First-principles data

With r²SCAN+rVV10 shifted to the HSE06 gap, we obtain for In2HfF6 in C2/m, no. 12 a refractive index at long wavelengths of 1.87, an electronic permittivity of 3.51, a refractive index at 589 nm of 1.97, a birefringence at long wavelengths of 0.306, a birefringence at 589 nm of 0.444 and a Abbe number of 10.

With r²SCAN, we obtain for Mn2HfS4 in P4122, no. 91 an electron mass (in the ab plane) of 0.42 m_e and an electron mass (along c) of 0.38 m_e.

With r²SCAN+rVV10, we obtain for SrLaPt in Pmmn an elastic constant (C11) of 51.0 GPa, an elastic constant (C12) of 26.0 GPa, an elastic constant (C13) of 15.9 GPa, an elastic constant (C22) of 80.7 GPa, an elastic constant (C23) of 12.2 GPa and an elastic constant (C33) of 24.4 GPa.

With r²SCAN, we obtain for La2PtSn2 in C2/m, no. 12 a unscreened plasma energy of free electrons of 2.18 eV, a least unscreened plasma energy over polarisations of 1.74 eV, a lowest plasmon of 12.58 eV, a sunlight absorbed by an opaque piece of 51 %, a daylight through a 10 nm film of 26 % and a width of hyperbolic range of 0.00 eV.

Calculations on SrLaPt4 in F-43m with r²SCAN yield an elastic constant (C11) of 203 GPa, an elastic constant (C12) of 115 GPa and an elastic constant (C44) of 65.6 GPa.

Calculations on NaMgF3 in Pnma, no. 62 with r²SCAN yield a mean Bader basin volume (Na) of 8.0 Å³, a mean Bader basin volume (Mg) of 4.4 Å³ and a mean Bader basin volume (F) of 14.4 Å³.

With r²SCAN, we obtain for Ni4PtCu15 in P4/mmm, no. 123 a nearest neighbours (Cu–Cu) of 2.50 Å, a nearest neighbours (Ni–Cu) of 2.50 Å and a nearest neighbours (Pt–Cu) of 2.54 Å.

Calculations on YbAuIn2 in Cmcm, no. 63 with r²SCAN yield a reflectance (450 nm) of 61 %, a reflectance (550 nm) of 58 %, a reflectance (633 nm) of 58 % and a reflectance (650 nm) of 58 %.